Computed values

Bi2Sn2Te5 [P-3m1]
functional: HSE06
calculated least direct gap: 0.70 eV
calculated band gap with spin-orbit coupling: 0.00 eV

ZrP2Se6 [R3]
functional: HSE06
calculated least direct gap: 2.32 eV
calculated band gap with spin-orbit coupling: 2.22 eV